According to DFT (PBEsol), the band of the Ge-H stretch of GeH bonded to B, Ge and two Si (one mode per cell) at the reacting site after the step BH3(g) + H* → BH2* + H2(g) (at a surface Ge atom next to Ge) on H-covered Si(001)-2×1 (2.4 nm² cell) (remark: the product may have lower forms) has a harmonic frequency ω of 1958 cm^-1.

At the rev-vdW-DF2 level, the band of the torsion of OH bonded to Si (2 modes per cell) at the reacting site before the step Hf-O-H* + SiCl4 → Hf-O-SiCl3* + HCl (earlier: HfCl4 binds at O-H and loses Cl as HCl, then H2O replaces the grafted group's Cl with OH, releasing HCl (three times)) on alpha-cristobalite SiO2 (101) surface carrying 4.9 × 10¹⁴ single silanols/cm² (1.6 nm² supercell) (remark: such values missed their lab check in r2SCAN+rVV10) shows a harmonic vibrational frequency (intensity-weighted average) of 807 cm^-1.